Compound  Symmetry  Functional  Heat of formation [eV/atom]
trigonal Ga$_{2}$HgS$_{2}$  P$\bar{3}$m1  r2SCAN+rVV10  -0.6
NiWSiO6  Pna21  r2SCAN+U  -2.2
monoclinic WTaNaN$_{4}$  Pm  r²SCAN  -0.8
TaSi  C2/m  r²SCAN  -0.3
wurtzite-derived Mg2SbN3  Cmc21  r2SCAN+rVV10  -0.6
monoclinic IrCr$_{2}$Se$_{5}$  Pm  r2SCAN+rVV10  -0.6
tetragonal Ti$_{2}$SiO$_{6}$  P4$_{2}$/mnm  r2SCAN+U  -3.1
monoclinic WBi$_{3}$O$_{7}$  C2  r2SCAN+U  -1.6